Calculated properties

V2NbTa2C5 (space group Immm, No. 71), ε_[010] = +2.4%, uniaxial by GGA-PBEsol => N(E) within ~0.2 eV of EF 0.470 states/eV per atom
BaEuSi4 (space group P-3m1, No. 164) by LDA (VWN) => N(E) within ~0.2 eV of EF 0.533 states/eV per atom, spin polarization P close to the Fermi level 36.82 %, maximum atom-resolved spin moment 6.661 μB
V3PdCu3Zn (space group P4mm, No. 99) by DFT-LDA => N(E) within ~0.2 eV of EF 0.642 states/eV per atom
Co2Ni2GeSi3 (space group Pm, No. 6), biaxially strained by +3% in the (001) plane by GGA-PBEsol => N(E) within ~0.2 eV of EF 0.396 states/eV per atom
cupric oxide (space group P42/mmc, No. 131), biaxially strained by +0.8% in the (001) plane by GGA-PBE => N(E) within ~0.2 eV of EF 0.552 states/eV per atom, average electron speed at the Fermi level 3.004 10⁵ m/s, strain energy 0.349 meV per atom, avg. in-plane stress (+ = tension) 1.444 GPa
MnCo4Ni3 (space group P-4m2, No. 115), biaxially strained by +1.6% in the (100) plane by r2SCAN meta-GGA => N(E) within ~0.2 eV of EF 0.757 states/eV per atom, spin polarization P close to the Fermi level -58.14 %, maximum atom-resolved spin moment 3.325 μB
TiCu (space group P4/nmm, No. 129), biaxially strained by -1.5% in the (001) plane by GGA-PBE => N(E) within ~0.2 eV of EF 0.617 states/eV per atom, average electron speed at the Fermi level 3.801 10⁵ m/s, strain energy 3.721 meV per atom, avg. in-plane stress (+ = tension) -2.334 GPa
CoAgCu3 (space group Imm2), -1.5% uniaxial strain along [010], other dimensions held by GGA-PBE => N(E) within ~0.2 eV of EF 0.893 states/eV per atom, spin polarization P close to the Fermi level -64.84 %, maximum atom-resolved spin moment 1.597 μB, strain energy 1.550 meV per atom, stress along the uniaxial loading direction (positive for tension) -2.328 GPa
BaMnPbBi (space group Imm2, No. 44), ε_[001] = +2.4%, uniaxial by GGA-PBE => N(E) within ~0.2 eV of EF 0.602 states/eV per atom, spin polarization P close to the Fermi level -1.44 %, maximum atom-resolved spin moment 3.839 μB, strain energy 0.897 meV per atom, stress along the uniaxial loading direction (positive for tension) 0.417 GPa
TiCoNiSi6 (space group P3m1, No. 156), ε_[1-100] = +1%, uniaxial by GGA-PBEsol (remark: doubtful: the average over energy may be far from the value at the Fermi level itself, and can even change the other way) => N(E) within ~0.2 eV of EF 0.258 states/eV per atom
CsMoF3 (space group Pm-3m, No. 221) by GGA-PBEsol => N(E) within ~0.2 eV of EF 1.039 states/eV per atom
ZrTi2VSi4 (space group Pmm2, No. 25) by GGA-PBEsol => N(E) within ~0.2 eV of EF 0.565 states/eV per atom
ReMoS3Se (space group P3m1, No. 156) by DFT-LDA => N(E) within ~0.2 eV of EF 0.577 states/eV per atom, spin polarization P close to the Fermi level 3.54 %, maximum atom-resolved spin moment 0.179 μB
TaW4Nb3 (space group Cmmm), +4.5% shear strain between [001] and [010] by r2SCAN meta-GGA => N(E) within ~0.2 eV of EF 0.675 states/eV per atom, strain energy 11.18 meV per atom, shear stress τ 4.747 GPa
BaAg5 (space group P6/mmm, No. 191) by GGA-PBE (remark: doubtful) => N(E) within ~0.2 eV of EF 0.532 states/eV per atom
CaF2-type nickel disilicide, ε_[001] = -3%, uniaxial by r2SCAN meta-GGA => N(E) within ~0.2 eV of EF 0.267 states/eV per atom, average electron speed at the Fermi level 6.559 10⁵ m/s, strain energy 3.817 meV per atom, stress along the uniaxial loading direction (positive for tension) -3.162 GPa
Ti4VCN4 (space group R3m, No. 160), ε_[0001] = +1%, uniaxial by WC => N(E) within ~0.2 eV of EF 0.472 states/eV per atom
VIrSi2 (space group Pmc21, No. 26), biaxially strained by -3% in the (001) plane by rev-vdW-DF2 => N(E) within ~0.2 eV of EF 0.537 states/eV per atom
Mg3Bi (space group Pm-3m, No. 221), constrained to the Mg3Sb lattice by DFT-LDA => N(E) within ~0.2 eV of EF 0.354 states/eV per atom
SrNbAsS6 (space group P312, No. 149) by GGA-PBEsol (remark: doubtful) => N(E) within ~0.2 eV of EF 0.250 states/eV per atom
ZrTiSiGe (space group Pm) by AM05 => N(E) within ~0.2 eV of EF 0.276 states/eV per atom
YAuH2O4 (space group Pm) by GGA-PBEsol => N(E) within ~0.2 eV of EF 0.332 states/eV per atom
L1₀-ordered AuAg, uniaxial [100] strain of +3%, laterally clamped by GGA-PBE => N(E) within ~0.2 eV of EF 0.292 states/eV per atom, average electron speed at the Fermi level 12.31 10⁵ m/s, strain energy 6.279 meV per atom, stress along the uniaxial loading direction (positive for tension) 3.694 GPa
dhcp palladium (space group P63/mmc, No. 194) by rev-vdW-DF2 => N(E) within ~0.2 eV of EF 2.148 states/eV per atom
Mn3PtCo2Sb3 (space group P3m1, No. 156) by DFT-LDA => N(E) within ~0.2 eV of EF 0.434 states/eV per atom, spin polarization P close to the Fermi level 89.20 %, maximum atom-resolved spin moment 3.547 μB
TiVO4 (space group I-4m2), +3.6% biaxial strain in the (001) plane by DFT-LDA => N(E) within ~0.2 eV of EF 0.591 states/eV per atom, spin polarization P close to the Fermi level 90.17 %, maximum atom-resolved spin moment 0.984 μB
zinc-blende titanium monoantimonide by GGA-PBE => N(E) within ~0.2 eV of EF 1.536 states/eV per atom, average electron speed at the Fermi level 1.957 10⁵ m/s, energy relative to the P63/mmc phase 715.9 meV per atom
Pt3PdSi4 (space group Pm, No. 6), biaxially strained by -0.8% in the (001) plane by GGA-PBE => N(E) within ~0.2 eV of EF 0.246 states/eV per atom, strain energy 1.531 meV per atom, avg. in-plane stress (+ = tension) -2.025 GPa
PtNiSi2 (space group Pmc21, No. 26), at 10 gigapascals by GGA-PBE => N(E) within ~0.2 eV of EF 0.232 states/eV per atom
Ru2CoNiAl4 (space group Cmmm), -3% biaxial strain in the (001) plane, other dimensions held by r2SCAN meta-GGA => N(E) within ~0.2 eV of EF 0.419 states/eV per atom, strain energy 36.66 meV per atom, avg. in-plane stress (+ = tension) -16.53 GPa
Ti4VC5 (space group R-3m, No. 166) by GGA-PBE => N(E) within ~0.2 eV of EF 0.263 states/eV per atom
GeSc2Te4 (space group R-3m, No. 166) by GGA-PBEsol => N(E) within ~0.2 eV of EF 0.952 states/eV per atom